Calculated properties

## Cl6 S1 Sr4 (#137)
hybrid DFT (HSE06) results
calculated band gap: 5.21 eV

## Ge1 S4 Se4 V4 (#216)
DFT (r2SCAN) results
density: 4.72 g/cm³

## Cu1 Ge1 Te4 (#12)
r2SCAN+rVV10 results
states at Fermi level with spin-orbit coupling: 0.55 per eV per atom

## scandium formate (Sc(HCO2)3) (#167)
r2SCAN+rVV10 results
gap slope with pressure: -60.2 meV/GPa
calculated gap slope with log volume: 1.23 eV
calculated least direct gap slope with log volume: 1.01 eV
hydrostatic bulk modulus: 20.4 GPa

## B4 F2 O11 Pr4 (#15)
DFT (r2SCAN) results
remark: 4f levels left out
energy above hull: 1 meV/atom
density: 5.84 g/cm³

## Pd3 Rh1 Sn4 Sr2 (#115)
DFT (r2SCAN) results
field gradient Vzz (Sr): 0.99 ×10²¹ V/m²
field gradient's asymmetry (Sr): 0.64
quadrupole coupling size (Sr): 7.27 MHz
highest NQR line (Sr): 1.17 MHz
field gradient Vzz (Rh): -1.64 ×10²¹ V/m²
field gradient's asymmetry (Rh): 0.00

## Ag1 Au4 Cu7 (#12)
DFT (r2SCAN) results
reflectance (450 nm): 55 %
reflectance (550 nm): 65 %
reflectance (633 nm): 71 %
reflectance (650 nm): 73 %

## Ba4 La1 O12 Zr3 (#229)
DFT (r2SCAN) results
log moment slope with log volume: 0.44
hydrostatic bulk modulus: 129 GPa

## Ca3 Ga7 Ir4 (#12)
DFT (r2SCAN) results
reflectance (450 nm): 55 %
reflectance (550 nm): 55 %
reflectance (633 nm): 61 %
reflectance (650 nm): 62 %

## Ag1 Dy1 Ra1 S3 (#12)
r2SCAN+rVV10 results
distance to the next valence band: 0.43 eV

## CaRhPtGa2 (P4/nmm)
DFT (r2SCAN) results
reflectance (450 nm): 56 %
reflectance (550 nm): 64 %
reflectance (633 nm): 66 %
reflectance (650 nm): 66 %

## Rb (Im-3m)
DFT (r2SCAN) results
elastic constant (C11): 3.1 GPa
elastic constant (C12): 2.4 GPa
elastic constant (C44): 1.8 GPa
expt.: C11 = 2.96 GPa (single crystal, 298 K), C12 = 2.44 GPa (bcc), C44 = 1.71 GPa (cubic, single crystal, 170 K)

## Ag1 As1 La1 O1 (#129)
DFT (r2SCAN) results
states at the Fermi level per eV per atom of its element (La 5d): 0.14
states at the Fermi level per eV per atom of its element (La 4f): 0.055
states at the Fermi level per eV per atom of its element (Ag 4d): 0.32
states at the Fermi level per eV per atom of its element (As 4s): 0.016
states at the Fermi level per eV per atom of its element (As 4p): 1.50
states at the Fermi level per eV per atom of its element (O 2p): 0.083

## SnSe3 (P21/m)
r2SCAN+rVV10 results
mean Bader basin volume (Sn): 22.0 Å³
mean Bader basin volume (Se): 29.0 Å³

## As3 Rh4 Sr2 Ti1 (#115)
DFT (r2SCAN) results
electrons per atom (filled shells, As 4p): 3.8
band centre from the Fermi level (filled shells, As 4p): -4.17 eV

## Bi1 In1 Se5 Sr2 (#36)
r2SCAN+rVV10 results
bulk modulus: 44 GPa

## K1 S2 Sb1 (#15)
r2SCAN+rVV10 results
field gradient Vzz (K): 1.35 ×10²¹ V/m²
field gradient's asymmetry (K): 0.59
quadrupole coupling size (K): 1.96 MHz
highest NQR line (K): 1.04 MHz
field gradient Vzz (Sb): -25.6 ×10²¹ V/m²
field gradient's asymmetry (Sb): 0.73

## Ge1 Li2 S4 Si1 (#31)
DFT (r2SCAN) results
quadrupole coupling size (Ge): 44.6 MHz
highest NQR line (Ge): 7.18 MHz
field gradient Vzz (Si): 1.68 ×10²¹ V/m²
field gradient's asymmetry (Si): 0.67

## Ir1 Li1 Sn4 (#140)
DFT (r2SCAN) results
unscreened plasma energy of free electrons: 2.86 eV
least unscreened plasma energy over polarisations: 1.95 eV
lowest plasmon: 14.89 eV
sunlight absorbed by an opaque piece: 41 %
daylight through a 10 nm film: 16 %
width of hyperbolic range: 0.00 eV

## As1 Sb3 Y4 (#65)
r2SCAN+rVV10 results
calculated band gap: 0.00 eV

## C5H14AsF3O2P2 (#2)
r2SCAN+rVV10 results
mean Bader basin volume (C): 12.7 Å³
mean Bader basin volume (H): 6.0 Å³
mean Bader basin volume (As): 13.6 Å³
mean Bader basin volume (P): 4.9 Å³
mean Bader basin volume (O): 17.1 Å³
mean Bader basin volume (F): 16.2 Å³

## Cl6 Li1 Np1 Tl1 (#163)
r2SCAN+U results
nearest neighbours (Li–Cl): 2.60 Å
nearest neighbours (Np–Cl): 2.62 Å
nearest neighbours (Tl–Cl): 3.20 Å

## Ag1 Sc1 Ti1 (#63)
DFT (r2SCAN) results
volume: 19.0 Å³ per atom

## Bi1 Ca2 O6 Sn1 (#146)
DFT (r2SCAN) results
bulk modulus: 133 GPa